DFT results

formula  space group  functional  result  measured
Hf3InO  Pm-3m  r²SCAN  density 12.51 g cm⁻³; energy above the convex hull of competing phases 273 meV/atom; cohesion energy 5.87 eV atom⁻¹; density of states at the Fermi energy 1.07 per eV per atom  -
La2NBr  R-3m, rhombohedral  r²SCAN+rVV10  density 6.69 g cm⁻³; energy above the convex hull of competing phases 7 meV/atom; cohesion energy 5.42 eV atom⁻¹; density of states at the Fermi energy 0.27 per eV per atom  -
Ti4SiN3  P63/mmc  r²SCAN  density 4.99 g cm⁻³; energy above the convex hull of competing phases 32 meV/atom; cohesion energy 6.34 eV atom⁻¹; density of states at the Fermi energy 0.45 per eV per atom  -
L10 titanium monoaluminide  -  r²SCAN  density 3.86 g cm⁻³; energy above the convex hull of competing phases -22 meV/atom; cohesion energy 4.58 eV atom⁻¹; density of states at the Fermi energy 0.76 per eV per atom  TiAl (L1_0, P4/mmm): density 3.89 g/cm³, cohesive energy 4.51 eV per atom
HfPd3In2  P4/mmm  r²SCAN  density 11.27 g cm⁻³; energy above the convex hull of competing phases 53 meV/atom; cohesion energy 4.55 eV atom⁻¹; density of states at the Fermi energy 0.25 per eV per atom  -
Ta2WN  C2/m, monoclinic  r²SCAN  density 16.39 g cm⁻³; cohesion energy 7.61 eV atom⁻¹; density of states at the Fermi energy 0.546 per eV per atom  -
TiTa3V8B8C4  Cmmm, orthorhombic  GGA-PBEsol  density 8.15 g cm⁻³; energy above the convex hull of competing phases 38 meV/atom; density of states at the Fermi energy 0.52 per eV per atom  -
Gd3ZrO  Pm-3m, cubic  r²SCAN  density 8.14 g cm⁻³; energy above the convex hull of competing phases 122 meV/atom; cohesion energy 5.24 eV atom⁻¹; density of states at the Fermi energy 0.86 per eV per atom  -
Cd3Te2Se  Cc, monoclinic  r²SCAN+rVV10  density 5.73 g cm⁻³; energy above the convex hull of competing phases 7 meV/atom; cohesion energy 2.52 eV atom⁻¹  -
WC (tungsten monocarbide)  I4_1md, tetragonal  r²SCAN  density 15.62 g cm⁻³; energy above the convex hull of competing phases 14 meV/atom; cohesion energy 7.95 eV atom⁻¹; density of states at the Fermi energy 0.03 per eV per atom  WC (P-6m2): density 15630 kg/m³, or 15.63 g/cm³ (298 K), cohesive energy 376 kcal/mol, or 8.15 eV per atom
Ti2WIn  Fm-3m, cubic  r²SCAN  density 9.58 g cm⁻³; energy above the convex hull of competing phases 107 meV/atom; cohesion energy 5.05 eV atom⁻¹; density of states at the Fermi energy 0.71 per eV per atom  -
ordered Mg0.5Zn0.5Te0.125S0.875  F-43m, cubic  r²SCAN  density 3.32 g cm⁻³; energy above the convex hull of competing phases 36 meV/atom; cohesion energy 3.47 eV atom⁻¹  -
PbYTaO6  C2/c, monoclinic  r²SCAN  density 8.13 g cm⁻³; cohesion energy 6.15 eV atom⁻¹  -
Be2HfF8  P-4n2, tetragonal  r²SCAN  density 4.32 g cm⁻³; energy above the convex hull of competing phases 55 meV/atom; cohesion energy 5.62 eV atom⁻¹  -
Ni9Ge2Si  P-3m1  r²SCAN  density 8.93 g cm⁻³; energy above the convex hull of competing phases 80 meV/atom; cohesion energy 4.75 eV atom⁻¹; density of states at the Fermi energy 0.64 per eV per atom  -
sphalerite (zinc monosulfide)  -  r²SCAN  density 4.13 g cm⁻³; energy above the convex hull of competing phases -599 meV/atom; cohesion energy 3.19 eV atom⁻¹  density 4.09 g/cm³ (sphalerite), cohesive energy 3.17 eV per atom (β, 298 K)
ordered Mg0.5Zn0.5Te0.125Se0.625S0.25  I-42m, tetragonal  r²SCAN  density 4.04 g cm⁻³; energy above the convex hull of competing phases 26 meV/atom; cohesion energy 3.25 eV atom⁻¹  -
NaB13C2  Imma, orthorhombic  rev-vdW-DF2  density 2.49 g cm⁻³; energy above the convex hull of competing phases -58 meV/atom  -
Fe5Co4Al  P4/mmm, tetragonal  r²SCAN  density 7.74 g cm⁻³; energy above the convex hull of competing phases 47 meV/atom; cohesion energy 4.79 eV atom⁻¹; density of states at the Fermi energy 0.39 per eV per atom  -
Mg2Ir2B  Immm, orthorhombic  r²SCAN  density 10.20 g cm⁻³; energy above the convex hull of competing phases -81 meV/atom; cohesion energy 5.34 eV atom⁻¹; density of states at the Fermi energy 0.22 per eV per atom  -
W2ReC3  P-6m2, hexagonal  r²SCAN  density 15.92 g cm⁻³; energy above the convex hull of competing phases 66 meV/atom; cohesion energy 7.79 eV atom⁻¹; density of states at the Fermi energy 0.21 per eV per atom  -
Y2InAs2  P4/nmm, tetragonal  r²SCAN  density 5.97 g cm⁻³; energy above the convex hull of competing phases 122 meV/atom; cohesion energy 4.61 eV atom⁻¹; density of states at the Fermi energy 0.21 per eV per atom  -
Nb3In  P4/mmm, tetragonal  r²SCAN  density 8.67 g cm⁻³; energy above the convex hull of competing phases -29 meV/atom; cohesion energy 5.51 eV atom⁻¹; density of states at the Fermi energy 0.54 per eV per atom  -
PbMg2O4  Imma, orthorhombic  r²SCAN  density 6.16 g cm⁻³; energy above the convex hull of competing phases 38 meV/atom; cohesion energy 4.61 eV atom⁻¹  -